First-principles data

Compound & Symmetry & Case & lab value & Functional & Remark & Result \\
\hline
LaSF & P63/mmc & - & LaSF (tetragonal PbFCl type, P4/nmm): density = 5.581 g/cm³ (X-ray density) & r²SCAN & - & density 5.373 g/cm^3; average distance from each atom to its closest neighbor 2.638 Å; a-axis lattice constant 4.170 Å; lattice constant c 7.797 Å; min. NN distance for La 2.407 Å \\
triclinic NiO2F2 & P-1 & on the lattice of PdO2F2 & - & r²SCAN+rVV10 & - & largest on-site spin moment 1.393 μ_B \\
trigonal Si5C & P3m1 & +0.8% biaxial strain in the (0001) plane & - & MACE-MPA-0 (machine-learned potential) & without LO-TO splitting & highest phonon wavenumber at q = 0 (without LO–TO splitting) 636 cm^-1 \\
orthorhombic MgSiAs2 & Pna21 & - & - & GGA-PBEsol & - & average electron effective mass 0.38 m_0 \\